compound; space group; functional; remark; bulk elastic modulus [GPa]
Ni-Cu-Au compound Ni₈CuAu; C2/m; PBEsol; doubtful: it relaxed to a cell whose proportions differ from the given one's by over 8%; 214
Y-Pd-Cu compound Y₃PdCu₂; P4/mmm; PET-OMat-S (machine-learned potential); -; 73
Co-Cu compound CoCu₈; I4/mmm; MEAM (force field); -; 148
Sc-Pt-Au compound ScPt₄Au; F4̄3m; PBEsol; -; 212
ordered AlSb₀.₅P₀.₅; P4̄m2; PET-MAD-S 1.6 (machine-learned potential); -; 63
MnPd4Cu4; I4/mmm; PBEsol; -; 178
NaBC; P6̄m2; PET-OMAD-S (machine-learned potential); -; 193
W-Ni compound WNi₃; I4/mmm; MACE-MPA-0 (machine-learned potential); -; 254
TiFeCoSn; F-43m; MACE-MPA-0 (machine-learned potential); -; 164
AgZnPS₃O; P1; SevenNet-l3i5 (machine-learned potential); -; 29
Mg-In-Sn compound Mg₄In₄Sn; I4/mmm; MACE-MPA-0 (machine-learned potential); -; 39
ordered Nb₃Mo₃PbSi₀.₅Ge₀.₅; R3; PBEsol; -; 211
TiPtCu4; F-43m; EAM (force field); -; 166
Ca₂LaYGa₄SiGe₃; Cm; MACE-MPA-0 (machine-learned potential); -; 58
Ta-Co-Au compound Ta₂Co₃Au₂; R3̄m; PBEsol; -; 204
lanthanum yttrium scandium telluride (La₂Y₃ScTe₆); C2/m; PBEsol; -; 66
Sc3AsTe; P21/m; PET-OMat-S (machine-learned potential); -; 70
La-Ir-Rh-Au compound La₂IrRhAu; Pm; r2SCAN; -; 87
ordered Zr₂CuAuAl₀.₅Ga₁.₅; Cmm2; PBEsol; -; 125
Co6AgCu7; Amm2; PET-OMat-S (machine-learned potential); -; 153
Rb6Te5Se; P31m; SevenNet-0+D3(BJ) (machine-learned potential); doubtful: it relaxed to a cell whose proportions differ from the given one's by over 8%; 17
scandium manganese sulfide (Sc₃MnS₄); Pm3̄m; PBEsol; -; 103
hafnium tungsten sulfide (HfWS₄); P2₁; PBEsol; -; 87
lutetium bismuth oxide (LuBiO₄); P2₁/c; PBEsol; -; 122
Y-Ag-Zn compound Y₄Ag₃Zn; P4/mmm; PBEsol; -; 74
barium lanthanum oxide (Ba₃LaO₄); I4/mmm; SevenNet-l3i5 (machine-learned potential); -; 61
In4GaAs2N3; C2/m; PET-MAD-S 1.6 (machine-learned potential); -; 88
TiNiGe; P-62m; PBEsol; -; 175
AtBr₂Cl; Cmc2₁; r2SCAN+D3(BJ); doubtful: it relaxed to a cell whose proportions differ from the given one's by over 8%; 13
La-Ni-Pt-Ga compound LaNiPt₃Ga₆; P6̄m2; PBEsol; -; 141
scandium iridium boride (Sc₂Ir₆B); Fm3̄m; PET-OMat-S (machine-learned potential); -; 244
Mn4Pt2CuAg; C222; HSE06; not the ground state; 119